DFT results

Formula; Space group; System; Functional; Result
silica (SiO₂); -; recoiling Si atom, low-quartz structure, supercell of 180 atoms at 0 K, struck atom bound to 4 O and launched with 39.1 eV along [0.5 0.5 -1 -0.51], 36° from the vector to a bonded atom, O at forward distance 3.4 Å and lateral offset 0.7 Å, one simulation; r²SCAN molecular dynamics; "PKA displacement magnitude Δr(t = 3.43 fs) 0.54 Å; PKA displacement magnitude Δr(t = 4.85 fs) 0.73 Å; PKA displacement magnitude Δr(t = 7.2 fs) 1.00 Å; PKA displacement magnitude Δr(t = 10.96 fs) 1.38 Å; PKA displacement magnitude Δr(t = 16.38 fs) 1.86 Å; PKA displacement magnitude Δr(t = 24.28 fs) 2.33 Å"
cubic silicon carbide (SiC); F4̄3m, no. 216; recoiling C atom, struck atom bonded to 4 Si, 18.8 eV transferred, single event, 184 atoms per cell, 0 K, initial momentum ~3° off [100] and 52° off the direction to a bonded atom, C lying 4.3 Å downrange at a lateral offset of 0.2 Å; r²SCAN molecular dynamics; "PKA displacement magnitude Δr(t = 2.59 fs) 0.44 Å; PKA displacement magnitude Δr(t = 3.24 fs) 0.55 Å; PKA displacement magnitude Δr(t = 5.26 fs) 0.84 Å; PKA displacement magnitude Δr(t = 7.49 fs) 1.13 Å; PKA displacement magnitude Δr(t = 10.99 fs) 1.51 Å; PKA displacement magnitude Δr(t = 16.26 fs) 2.03 Å"
silicon nitride (Si₃N₄); -; recoiling N atom, beta-Si₃N₄, struck atom on no threefold rotation axis, 3 bonds to Si, box of 182 atoms at 0 K, initial kinetic energy 29.7 eV directed along [-0.5 1 -0.5 -0.02], 62° from the vector to a bonded atom, N atom 4.8 Å ahead and 0.0 Å off the recoil line, single simulation; r²SCAN molecular dynamics; "PKA displacement magnitude Δr(t = 25.64 fs) 2.10 Å; PKA displacement magnitude Δr(t = 39.35 fs) 2.24 Å; PKA displacement magnitude Δr(t = 60.17 fs) 2.64 Å; PKA displacement magnitude Δr(t = 86.56 fs) 2.99 Å; PKA displacement magnitude Δr(t = 131.6 fs) 2.69 Å; PKA displacement magnitude Δr(t = 196.33 fs) 2.33 Å"
cubic SiGe; F4̄3m, no. 216; recoiling Si atom, single 15.7 eV recoil event, 4 Ge nearest neighbours, 144-atom supercell at 0 K, initial velocity ~3° from [111] and 3° from the vector to one of those neighbours, aimed to miss the Ge atom 2.4 Å ahead by 0.1 Å; r²SCAN molecular dynamics; "PKA displacement magnitude Δr(t = 3.27 fs) 0.34 Å; PKA displacement magnitude Δr(t = 5.55 fs) 0.56 Å; PKA displacement magnitude Δr(t = 8.13 fs) 0.77 Å; PKA displacement magnitude Δr(t = 11.54 fs) 0.94 Å; PKA displacement magnitude Δr(t = 17.3 fs) 0.85 Å; PKA displacement magnitude Δr(t = 25.75 fs) 0.42 Å"